Q: What does ωB97M-V//ωB97X-D3(BJ) give for the gas-phase dissociative ionization e⁻ + AlCl2(OSiH3) → AlCl(OSiH3) + Cl⁺ + 2 e⁻ (remark: not checked against measurements)?
A: The thermochemical threshold energy at 0 K is 18.07 eV.

Q: What does RPBE on r2SCAN+rVV10 geometries give for single Au atom on freestanding 1H-MoS$_{2}$ monolayer with one S vacancy in the top S layer (remark: the same calculation in r2SCAN+rVV10 missed its lab check)?
A: The binding energy (at its deepest site, against the free atom, positive if bound) is 1.85 eV, the energy relative to the free atom (at the transition state for passing through) is 4.28 eV, the energy relative to an adatom on the pristine sheet (at its deepest site) is -1.52 eV and the energy relative to an adatom on the pristine sheet (at the transition state for passing through) is 4.61 eV.

Q: What does HSE06 on r2SCAN geometries give for an In atom (bonded to 5 O at 2.05 to 2.38 Å) in non-crystalline In–Ga–Zn oxide with [In]:[Ga]:[Zn] = 2:1:1 (pristine structure from quench run 2) (remark: such values missed their lab check, which had only other elements; a learned potential made the glass)?
A: The quadrupole coupling C_Q of ¹¹⁵In is 160 MHz.

Task: estimate the transition-state theory on optB88-vdW//r2SCAN+rVV10 (no better than guessing on published processes) result for the initial uptake of methoxo(methyl)bis(methylcyclopentadienyl)hafnium after the inhibitor 3-hexyne (100 Pa; a layer with a one-molecule gap in each cell wherever it stays) on clean Cu(111) compared with amorphous SiO$_{2}$ with an OH density of 4.1 nm⁻² (p$_{precursor}$ = 10 Pa) (remark: r2SCAN+rVV10 missed its lab check on sticking probabilities; first steps on ideal surfaces, not a film's selectivity; one patch of a glass that a learned potential made; the limits are for a further step that takes 1 s or no time; the reference surface relaxed to a lower form; the slab has a lower form; this approach missed its lab check on selectivity).
Answer: lower limit of log10 of the uptake rate on Cu(111) over that on SiO2 (150 °C) -10.3, lower limit of log10 of the uptake rate on Cu(111) over that on SiO2 (250 °C) -9.7, lower limit of log10 of the uptake rate on Cu(111) over that on SiO2 (350 °C) -9.2, upper limit of log10 of the uptake rate on Cu(111) over that on SiO2 (150 °C) -2.1, upper limit of log10 of the uptake rate on Cu(111) over that on SiO2 (250 °C) -3.1 and upper limit of log10 of the uptake rate on Cu(111) over that on SiO2 (350 °C) -3.6

Q: What does r2SCAN+rVV10 give for Cl$_{2}$ adsorbate on non-crystalline Al$_{2}$O$_{3}$ with an areal density of 7.2 OH groups per nm² (0.90 intact molecules per nm²) (remark: one small patch, and a learned potential made the glass; the surface is metastable, as it has a lower form)?
A: The shortest bond from adsorbate Cl to surface O is 2.34 Å, the shortest hydrogen bond (O-H···Cl, from the surface's H to the acceptor) is 2.42 Å and the largest change in Cl-Cl bond length on adsorption is 0.090 Å.

Task: estimate the LC-ωPBE-D3(BJ)/SMD//B3LYP-D4 with no outer waters result for the reaction [Pd(H$_{2}$O)$_{4}$]²⁺ + C$_{6}$H$_{5}$N$_{3}$ ⇌ [Pd(C$_{6}$H$_{5}$N$_{3}$)(H$_{2}$O)$_{3}$]²⁺ + H$_{2}$O in aqueous solution (ligand, in any protonation state: benzotriazole) (remark: the same calculation in ωB97M-V/SMD missed its lab check; the method's mean absolute error on like measurements is 8.8 log units).
Answer: log10 of the binding constant at 25 °C 10.1

Q: What does PBEsol ΔSCF on r2SCAN+rVV10 geometries give for a Zn atom (in C2H5Zn; bonded to C, and to 3 Mo of the surface) of reacted ZnEt2 (split into C2H5Zn (on Mo) and C2H5 (on Mo)) on Mo(110)-(2×1) with 0.5 ML of O in threefold hollow sites (surface coverage 0.89 nm⁻²) (remark: its lab check passed, but had no case like this; its calibration, in a metal, may not carry over; other products may be lower)?
A: The core-level Zn 2p3/2 binding energy (from the Fermi level, calibrated to one measured line) is 1021.36 eV.

Task: estimate the ωB97X-D3(BJ) result for gaseous Ge(OH)(dmamp)⁺ (doublet, cation of: (1-dimethylamino-2-methyl-2-propoxo)(hydroxo)germanium).
Answer: Hirshfeld charge on the Ge atom 0.58 e, Hirshfeld charge on the hydroxo ligand -0.07 e, Hirshfeld charge on the 1-dimethylamino-2-methyl-2-propoxo ligand 0.50 e, Hirshfeld spin population on the Ge atom 0.59, Hirshfeld spin population on the hydroxo ligand 0.15 and Hirshfeld spin population on the 1-dimethylamino-2-methyl-2-propoxo ligand 0.25

Task: estimate the PBE0-D3(BJ) on r2SCAN+rVV10 geometries result for the reaction Si-CH3 + HCl → Si-Cl + CH4 of one molecule with one Si-CH3 bond in a-SiC:H with 42 at.% H (modeled as Si$_{40}$C$_{44}$H$_{60}$) (at one 1.89 Å bond picked as typical, with the attacked Si bonded to 3 C and 1 Si, and the leaving C to 3 H and 1 Si at angles of 107°, 107° and 119° to the bond) (remark: the same calculation in r2SCAN+rVV10 missed its lab check on reaction energies; the glass is a bond-switching model).
Answer: reaction energy (from the free gas and the empty glass, with the by-product removed to the gas, negative if favourable) -1.25 eV

Task: estimate the r2SCAN result for Gd- and Ta-codoped o-Hf$_{0.5}$Zr$_{0.5}$O$_{2}$ (Pca2₁), Gd at 12.5% and Ta at 12.5% of the cation sublattice (stress-free, single Hf$_{12}$Zr$_{12}$Gd$_{4}$Ta$_{4}$O$_{64}$ special quasirandom structure, collective polarization reversal through the nonpolar tetragonal intermediate) (remark: not checked against measurements).
Answer: switching barrier 33.2 meV per formula unit, energy of the reversed state relative to the start, with the dopants left in place -4.9 meV per formula unit and spontaneous polarization (half the charge switched along c) 49.7 μC/cm²

Q: What does HSE06-D3(BJ)//r2SCAN+rVV10 give for the etch step (*N)3SiF + HCl(g) → (*N)2SiClF + *NH (HCl breaking the Si-N back bond) on amorphous Si$_{3}$N$_{4}$ surface with 4.3 F/nm² and 4.3 NH/nm² (Si center, neighbors before reaction F (1.58 Å), N (1.73 Å), N (1.77 Å) and N (1.80 Å), scission of the 1.77 Å bond, 1.16 nm² cell) (remark: one patch of a glass that a learned potential made; one site of one small amorphous model; the saddle covers only a later part of the step; the surface is metastable, as it has a lower form)?
A: The computed gap of the thin slab with its surface states (at the transition state) is 4.64 eV.

Task: estimate the LAK on r2SCAN geometries result for a Zn atom (neighbours O at 1.89, 1.99, 2.01 and 2.02 Å; nearest metal Zn at 2.86 Å; 6.54 Å from the defect) at an O vacancy holding one H (charge 0; as H on metal; the missing O was bonded to 2 In and 1 Ga; nearest metals Ga at 2.1 Å, Ga at 2.3 Å, In at 2.5 Å, In at 2.7 Å and In at 3.4 Å) in InGaZnO$_{4}$ in the amorphous phase (remark: not checked against measurements; a learned potential made the glass; it may ionize in a larger cell; the isotropic part lacks core polarization; this form is never the stable one in HSE06).
Answer: isotropic ⁶⁷Zn hyperfine coupling 30.3 MHz, principal ⁶⁷Zn hyperfine value (smallest in size) 29.4 MHz, principal ⁶⁷Zn hyperfine value (middle in size) 29.6 MHz and principal ⁶⁷Zn hyperfine value (largest in size) 31.9 MHz

Task: estimate the r2SCAN result for Rh2Si (Pnma) (remark: not checked against measurements).
Answer: product ρλ of resistivity and mean free path (constant mean free path, along a) 15.5 ×10⁻¹⁶ Ω m², product ρλ of resistivity and mean free path (constant mean free path, along b) 16.0 ×10⁻¹⁶ Ω m², product ρλ of resistivity and mean free path (constant mean free path, along c) 11.4 ×10⁻¹⁶ Ω m² and product ρλ of resistivity and mean free path (constant mean free path, averaged over directions) 14.0 ×10⁻¹⁶ Ω m²

Q: What does r2SCAN-D4//ωB97X-D3(BJ) give for the gas-phase dissociative electron attachment e⁻ + SiMe2(NMe2)2 → SiMe2(NMe2)⁻ + NMe2 (remark: not checked against measurements)?
A: The thermochemical threshold energy at 0 K is 3.06 eV.

Task: estimate the transition-state theory on optB88-vdW//r2SCAN+rVV10 result for the reaction BuCN → C5H8N* + H* (by C-H scission; BuCN = pentanenitrile) on clean W(110) (1.13 nm² surface unit cell, gas-phase pressure of 10 Pa) (remark: r2SCAN+rVV10 missed its lab check on sticking probabilities; assumes that the H is carried off).
Answer: log10 of the net rate per site in s⁻¹, ignoring competing reactions (150 °C) 3.7, log10 of the net rate per site in s⁻¹, ignoring competing reactions (250 °C) 4.4, log10 of the net rate per site in s⁻¹, ignoring competing reactions (350 °C) 4.4 and log10 of the net rate per site in s⁻¹, ignoring competing reactions (450 °C) 4.3

Q: What does HSE06 give for a vacancy of O next to a vacancy of O in HfSiO4 (I41/amd) (in its lowest form at each charge) (remark: not checked against measurements)?
A: The lowest principal value of the elastic dipole (positive if it expands the crystal) (charge +2, Fermi level at the valence band top) is -4.8 eV, the middle principal value of the elastic dipole (positive if it expands the crystal) (charge +2, Fermi level at the valence band top) is -4.7 eV and the highest principal value of the elastic dipole (positive if it expands the crystal) (charge +2, Fermi level at the valence band top) is 7.8 eV.